Calculated properties

## YScAu (space group P-62m, No. 189)
r²SCAN results
resistivity–mean free path product along the worst axis: 51.1 ×10⁻¹⁶ Ω m²

## ZnIrAsO6 (space group P-31c)
r²SCAN results
modulus of elasticity in shear: 67.5 GPa
E-modulus: 178 GPa
ν: 0.32
D_calc: 7.54 g/cm^3
incompressibility K: 148 GPa
elastic anisotropy (universal index): 0.84

## Rb2Mo3O9(SeO3) (space group P63)
r²SCAN results
Rb 4p orbital occupancy per atom: 6.0
DOS-weighted average of E − E_VBM over occupied Rb 4p states: -8.61 eV
Mo 4d orbital occupancy per atom: 3.4
DOS-weighted average of E − E_VBM over occupied Mo 4d states: -4.09 eV
Se 4p orbital occupancy per atom: 2.1
DOS-weighted average of E − E_VBM over occupied Se 4p states: -4.19 eV

## Ga2AlAsTe3 (space group Cm, No. 8)
r²SCAN+rVV10 results
V/N: 28.4 Å³ per atom

## Cs2Ce2PaSe6 (space group C2/m, No. 12)
r²SCAN+rVV10 results
magnetic moment per atom: 0.09 μB/atom

## Y2PdSe (space group Cmcm)
r²SCAN results
bulk modulus B: 84 GPa

## W2MoTe2Se4 (space group P3m1)
r²SCAN+rVV10 results
electron band mass: 0.50 m_e

## Sr2Ir3In5 (space group Cmc21, No. 36)
r²SCAN results
Bader partial charge averaged over Sr sites: 1.34 e
Bader partial charge averaged over Ir sites: -1.47 e
Bader partial charge averaged over In sites: 0.35 e

## TlBaTeBr (space group R-3m, No. 166)
r²SCAN shifted to the HSE06 gap with spin–orbit coupling results
refractive index n (λ → ∞): 2.46
clamped-ion dielectric permittivity ε(∞): 6.06
n(589 nm): 2.88
optical anisotropy Δn in the long-wavelength limit: 0.068
birefringence Δn at 589 nm: 0.118
direct absorption onset at α = 1 μm⁻¹: 2.22 eV

## AuGaSn (space group P4/nmm, No. 129)
r²SCAN results
formation energy: -0.11 eV/atom

## UNi2Si2 (space group I4/mmm, No. 139)
r²SCAN results
Bader partial charge averaged over U sites: 1.61 e
Bader partial charge averaged over Ni sites: -0.59 e
Bader partial charge averaged over Si sites: -0.21 e

## FrOCN (space group Ima2, No. 46)
r²SCAN results
elastic stiffness constant C11: 29.9 GPa
elastic stiffness constant C12: 12.6 GPa
elastic stiffness constant C13: 12.2 GPa
elastic stiffness constant C22: 26.3 GPa
elastic stiffness constant C23: 14.2 GPa
elastic stiffness constant C33: 26.6 GPa

## C20H20Cl2CoN4O10 (space group P-1, No. 2)
r²SCAN+rVV10 results
effective DOS Nv (T = 300 K): 8.1e+20 cm^-3
energy separation to the next valence band of the same spin: 0.03 eV
ΔE to VB top of opposite spin: 0.39 eV

## Sr5Te4Se (space group I4/mmm)
r²SCAN+rVV10 results
avg. Bader vol. (Sr): 20.5 Å³
avg. Bader vol. (Te): 52.3 Å³
avg. Bader vol. (Se): 46.2 Å³

## germanium(II) sulfide (space group P4/nmm, No. 129)
r²SCAN+rVV10 results
pressure coefficient of the band gap dE_g/dP: -192 meV/GPa
calculated V(dE_g/dV): 4.82 eV
calculated direct-gap volume deformation potential aV: 4.83 eV
incompressibility K: 25.1 GPa
experimental value: GeS (alpha-SnS type, Pnma): bulk modulus 40.7 GPa

## SrAg2InSn (space group Imm2, No. 44)
r²SCAN results
σ_abs/V for a small spherical nanoparticle in water at λ = 400–700 nm: 16 μm²/μm³
σ_abs/V for a small spherical nanoparticle in water at λ = 700–1350 nm: 6.9 μm²/μm³

## Nb3W(PO4)6 (space group R3)
r²SCAN+U results
avg. Bader vol. (Nb): 8.9 Å³
avg. Bader vol. (W): 13.3 Å³
avg. Bader vol. (P): 2.8 Å³
avg. Bader vol. (O): 16.4 Å³

## Ca2Ni7InP3 (space group I-4m2, No. 119)
r²SCAN results
Ni 3d orbital occupancy per atom: 8.9
occupied Ni 3d band centre relative to EF: -1.92 eV
In 5s orbital occupancy per atom: 1.3
occupied In 5s band centre relative to EF: -6.88 eV
In 5p orbital occupancy per atom: 2.6
occupied In 5p band centre relative to EF: -3.84 eV

## VCrCoSi (space group F-43m, No. 216)
r²SCAN results
D(EF): 0.026 per eV per atom

## Ba2SrSn2O7 (space group I4/mmm, No. 139)
r²SCAN with spin–orbit coupling results
VB spin splitting: 0.00 meV
spin-splitting coefficient αVB: 0.00 eV Å
conduction-electron spin splitting: 0.00 meV
spin-splitting parameter α of the conduction band: 0.00 eV Å

## Ca8Mg2In (space group Imm2)
r²SCAN results
unscreened intraband plasma energy: 2.37 eV
minimum Drude plasma frequency over polarization directions: 2.13 eV
lowest plasmon frequency: 9.37 eV
negative of the ratio of the real to the imaginary part of the permittivity at 633 nm: 0.96
percentage of solar radiation absorbed by an opaque slab: 33 %
light transmittance τv of a 10 nm layer: 46 %

## CuCr2(P2O7)2 (space group P21/c)
r²SCAN+U results
V/N: 12.4 Å³ per atom

## KFeMo2O8 (space group C2/c)
r²SCAN+U shifted to the HSE06 gap results
refractive index n (λ → ∞): 1.92
clamped-ion dielectric permittivity ε(∞): 3.70
n(589 nm): 1.98
optical anisotropy Δn in the long-wavelength limit: 0.014
birefringence Δn at 589 nm: 0.010
Abbe number (νd): 21

## Ba2HfTe4 (space group P21/m)
r²SCAN+rVV10 results
V/N: 39.6 Å³ per atom